First-principles data

compound; space group; method; magnetocrystalline energy [meV per magnetic atom]
CrSnSe3; R-3; r2SCAN with spin–orbit coupling; -0.097
CrRuAs2; Pmn2_1; r2SCAN with spin–orbit coupling; 0.18
MnRuIr2; P4/mmm; r2SCAN with spin–orbit coupling; -2.7
Mn4Pd5In; Pmmm; r2SCAN with spin–orbit coupling; 0.049
Ti2FeNiIr2Ga2; P-4m2; r2SCAN with spin–orbit coupling; 1.1
MgFe2O4; P4122; r2SCAN with spin–orbit coupling; 0.021
Ca2Fe2Si2N; C2/m; r2SCAN with spin–orbit coupling; 0.20
Mg2TaVO6; R3; r2SCAN with spin–orbit coupling; 0.029
Y2CoAgC; P4/mmm; r2SCAN with spin–orbit coupling; 0.19
Fe4RhAl5; Pmmm; r2SCAN with spin–orbit coupling; 0.16
MnIrGe; P-62m; r2SCAN with spin–orbit coupling; -1.0
Ni2RhIr2; P-3m1; r2SCAN with spin–orbit coupling; 1.6